Calculated properties

* Li2ZrS3 (space group Immm): r²SCAN total magnetic moment per atom 0.0 μ_B/atom
* PmAlSi (space group I41md): r²SCAN (remark: 4f moments left out) total magnetic moment per atom 0.0 μ_B/atom
* ZrCu2P2 (space group P-3m1): r²SCAN unscreened plasma frequency ω_p from the r²SCAN functional 2.72 eV, r2SCAN electron-phonon resistivity at 77 K in the Ziman approximation 2.82 μΩ cm, temperature coefficient of the phonon-limited resistivity at 300 K in r2SCAN 0.39 % per K, Drude mean free time of electrons at 300 K from the r2SCAN functional 29.1 fs, resistivity ratio of the least conductive to the most conductive direction at the r2SCAN level 1.68, lowest principal value of ρ_e-ph at 300 K from the r2SCAN functional 16.61 μΩ cm
* HfMoRh2Ge2 (space group P21/m): r²SCAN theoretical density 11.18 g/cm^3, energy relative to competing phases 51 meV/atom, atomization energy per atom 5.74 eV atom⁻¹, N(E_F) 0.49 per eV per atom
* vacancy-ordered double perovskite rubidium hexachlorotellurate(IV) (space group Fm-3m): r2SCAN+rVV10 theoretical density 3.25 g/cm^3, energy relative to competing phases -87 meV/atom, atomization energy per atom 2.90 eV atom⁻¹ [experiment: density = 3.146 g/cm³]
* Y3Co3Ga8 (space group Immm): r²SCAN formation energy per atom -0.5 eV atom⁻¹
* Na5Li2P5O16 (space group C2/c): r2SCAN+rVV10 total magnetic moment per atom 0.0 μ_B/atom
* BaPd2P2 (space group I4/mmm), wavelength: 633, thickness: 10: PBEsol, from the optical spectrum intraband plasma frequency 4.70 eV
* NeAs2 (space group P63/mmc): r2SCAN+D4 theoretical density 3.50 g/cm^3, energy relative to competing phases 38 meV/atom
* TlWO3 (space group Pm-3m): r2SCAN, from the Fermi surface mean plasma frequency 5.16 eV
* PbAl3Te4 (space group P-3m1): r2SCAN+rVV10 energy relative to competing phases 67 meV/atom
* PtBr2F (space group Immm): r2SCAN+rVV10, for the best-conducting or the mean polarisation lowest plasmon excitation energy (polarization-averaged or polarized along the best-conducting direction) 3.26 eV
* RaAg2 (space group P6/mmm): r²SCAN theoretical density 7.72 g/cm^3, energy relative to competing phases -41 meV/atom, atomization energy per atom 2.63 eV atom⁻¹, N(E_F) 0.33 per eV per atom
* SrAu4In2 (space group I4/mmm): r²SCAN theoretical density 12.19 g/cm^3, energy relative to competing phases 29 meV/atom, atomization energy per atom 3.39 eV atom⁻¹, N(E_F) 0.29 per eV per atom
* Sc2Mo2C3 (space group C2/m): r²SCAN total magnetic moment per atom 0.0 μ_B/atom
* HgSeO2F (space group P-1): r2SCAN+rVV10 theoretical density 5.82 g/cm^3, energy relative to competing phases 29 meV/atom, atomization energy per atom 2.98 eV atom⁻¹
* Na2Ca2Rh3H12 (space group Fmmm): r²SCAN cell volume per atom 10 Å^3/atom
* Y3ThC4Cl4 (space group Cm): r2SCAN+rVV10 charge-current spin polarization P_j (majority spin positive) 0.0 %, root mean square Fermi velocity 6.44 10⁵ m/s, lowest Drude plasma frequency in any crystal direction 0.23 eV, resistivity–mean free path product 26.8 10⁻¹⁶ Ω m², best-axis resistivity scaling figure of merit ρ_0 × λ 14.6 10⁻¹⁶ Ω m², maximum plasma frequency over all directions 4.97 eV
* SrCuGa (space group P-6m2): r²SCAN cell volume per atom 24 Å^3/atom
* LiDyTi2O6 (space group R3): r2SCAN, of the electrons alone, at long wavelengths refr. index 2.285, refractive index anisotropy (Δn) 0.117
* Zr3Ga (space group I-4): GGA-PBE lowest Drude plasma frequency in any crystal direction 1.09 eV, maximum plasma frequency over all directions 1.19 eV, root mean square Fermi velocity 1.05 10⁵ m/s, resistivity–mean free path product 44.5 10⁻¹⁶ Ω m², best-axis resistivity scaling figure of merit ρ_0 × λ 40.9 10⁻¹⁶ Ω m², product of bulk resistivity and mean free path along the least favourable axis 46.5 10⁻¹⁶ Ω m²
* Be3Al3C3N (space group R3m): r²SCAN formation energy per atom -0.5 eV atom⁻¹
* Li3Pd2Bi2 (space group P-4m2): r²SCAN energy width ΔE of the transparent range above the lowest plasmon resonance 0.00 eV, photon-energy span of the hyperbolic band 0.00 eV, chroma in the L*a*b* color space 54, lightness index L* 79, CIE a* 15, CIELAB b* 52
* NaHoGa4 (space group P-6m2): PBEsol, Reuss's bound at 300 K PBEsol Reuss bulk modulus K_R at 300 K 55 GPa
* NbNiTe2 (space group Pmna): r²SCAN cell volume per atom 24 Å^3/atom
* HgAl2O4 (space group Fd-3m): r²SCAN largest principal effective mass of holes 1.16 m_e, splitting between the top two valence bands at the VBM 0.00 eV, closest approach in energy of the next band to the lowest conduction band in the vicinity of the CBM 2.92 eV, minimum VB1–VB2 splitting over states near the VBM 0.00 eV, splitting between the spin-up and spin-down conduction band minima 0.00 eV, absolute VBM offset between spin channels 0.00 eV
* trirutile magnesium antimonate: r²SCAN static dielectric constant ε_0 10
* Bi2InTe4I (space group C2/m): r²SCAN formation energy per atom -0.3 eV atom⁻¹
* La2Al3Ge4 (space group Cmce): PBEsol, quasi-harmonic to first order mean linear CTE (300–1000 K, PBEsol) 16.2 ppm/K, orientationally averaged linear TEC α at T = 300 K (GGA-PBEsol) 15.7 ppm/K, average Grüneisen parameter at 300 K (PBEsol) 1.84, PBEsol thermal pressure coefficient at 300 K 3.58 MPa/K
* Ba4BN3H2 (space group R-3m): HSE formation energy per atom -0.7 eV atom⁻¹
* Sn2P2S6 (space group R-3): HSE calculated E_g (direct) 2.29 eV
* NiPtBe2 (space group Fm-3m): GGA-PBEsol e-ph-limited resistivity at 300 K, minimised over current direction 5.85 μΩ cm, ratio of the resistivity along the least conductive direction to that along the most conductive 1.00, ρ(300 K) for 8 nm × 8 nm wire 21.6 μΩ cm